DFT results

[r²SCAN] monoclinic HfO2 [P21/c], Te on O's site, on the O site with 3 Hf neighbours at a mean 2.08 Å, net spin 1 μB at charge +3 and 0 μB at charge +2, in a metastable form at charge +3 (remark: it has rearranged away from the named sites; one charge is never the lowest (negative U); the host also self-traps holes; such energies were too low in their lab check): vertical emission energy for radiative capture of a hole by the defect in charge state +2 = 0.31 eV, vertical valence-band-to-defect transition energy, initial charge +3 = 2.11 eV
[r²SCAN] β-Si3N4, Os atom occupying a Si lattice site (Os_Si), net spin 0 μB at charge -2 and 1 μB at charge -3 (remark: one charge is never the lowest (negative U); the spin is unsure; such energies were too low in their lab check): vertical emission energy for radiative electron capture at charge state -2 = 0.66 eV, vertical defect-to-conduction-band transition energy, initial charge -3 = 2.68 eV, vertical emission energy for radiative capture of a hole by the defect in charge state -3 = 2.31 eV, vertical valence-band-to-defect transition energy, initial charge -2 = 4.33 eV